DFT (PBEsol) predicts that one Cu ad-atom on Cu(100), θ_I = 1/4 (remark: not checked against measurements; the added element's arrangement is assumed) has a hopping diffusion barrier in the easiest direction of 0.500 eV.
RPBE gives a single Ir adatom on two layers of pseudomorphic Pt on Ir(111) (remark: not checked against measurements; functionals disagree on its spin; the added element's arrangement is assumed) a hopping diffusion barrier in the easiest direction of 0.209 eV.
RPBE gives a single Pd adatom on Ta(110) (remark: the same calculation in r2SCAN+rVV10 missed its lab check on barriers) a hopping diffusion barrier in the easiest direction of 0.479 eV.
RPBE gives an iridium adatom on tungsten (211) (remark: the same calculation in r2SCAN+rVV10 missed its lab check on barriers) a hopping diffusion barrier in the easiest direction of 0.611 eV, a hopping diffusion barrier in the second easiest direction of 1.209 eV and a barrier for exchange with a surface atom of 1.702 eV.
DFT (PBEsol) predicts that a single Mo adatom on one layer of pseudomorphic Pt on Ru(0001) (remark: not checked against measurements; the added element's arrangement is assumed) has a hopping diffusion barrier in the easiest direction of 0.180 eV.
RPBE predicts that a single Cu adatom on one layer of pseudomorphic Nb on Mo(110) (remark: not checked against measurements; the added element's arrangement is assumed) has a hopping diffusion barrier in the easiest direction of 0.217 eV.
r2SCAN+rVV10 predicts that a single Cu adatom on 1 ML pseudomorphic Cu/Rh(111) (remark: not checked against measurements; the slab's magnetism may be an artefact; the added element's arrangement is assumed) has a hopping diffusion barrier in the easiest direction of 0.080 eV.
r2SCAN+rVV10 predicts that an isolated Ru adatom on Co(0001) whose top layer contains Al at a fraction of 1/4 (remark: not checked against measurements; the added element's arrangement is assumed) has a hopping diffusion barrier in the easiest direction of 0.767 eV.
DFT (PBEsol) gives an oxygen adatom on silver (111) (remark: the same calculation in r2SCAN+rVV10 missed its lab check on barriers) a hopping diffusion barrier in the easiest direction of 0.346 eV.
DFT (PBEsol) gives an isolated W atom on a single MoS2 layer (remark: the same calculation in r2SCAN+rVV10 missed its lab check on barriers; the adatom is metastable, as it's lower once it enters or rearranges the surface; it may sink or react before it hops; assumes that the spin changes freely along the path) a hopping diffusion barrier in the easiest direction of 0.916 eV.
r2SCAN+rVV10 gives a single N adatom on uncoated TiN(100) (remark: this method missed its lab check on barriers; the program warned about an electronic state) a hopping diffusion barrier in the easiest direction of 0.664 eV.
DFT (PBEsol) predicts that a single Mn atom adsorbed on graphene (remark: the same calculation in r2SCAN+rVV10 missed its lab check on barriers) has a hopping diffusion barrier in the easiest direction of 0.119 eV.
HSE06//r2SCAN+rVV10 predicts that a single Pt adatom on bare β-Si3N4(0001) (remark: the same calculation in r2SCAN+rVV10 missed its lab check on barriers; the surface is metastable, as it has a lower form) has a hopping diffusion barrier in the easiest direction of 2.031 eV.